Calculated properties

Au6 Sn1 Zn8 (R-3, no. 148), neutral V_Zn (11-fold site), simulation box of 30 atoms / DFT-PBEsol / average outward displacement of the defect's nearest neighbors: -0.166 Å / maximum displacement of a host atom from its unrelaxed position: 1.750 Å